Calculated properties

amorphous HfO2 with 6.7 OH per nm², then modified (added HCl: 0.8 per nm²), recoil ejection of H2O from the surface, kick along the outward normal to the group H2O as a whole, which has 1 O-Hf bond to the surface and whose O lies 0.73 Å below the highest atom, 1.19 nm² cell at 0 K, one trajectory after a recoil of 1.911 eV | r2SCAN molecular dynamics (remark: may be off, as the trajectory didn't conserve energy well; a learned potential made the glass) | vertical displacement of H2O at 11.8 fs 0.50 angstrom | vertical displacement of H2O at 26.8 fs 1.01 angstrom | vertical displacement of H2O at 46.3 fs 1.53 angstrom | vertical displacement of H2O at 68.8 fs 2.01 angstrom | vertical displacement of H2O at 95.8 fs 2.50 angstrom | vertical displacement of H2O at 127.3 fs 3.00 angstrom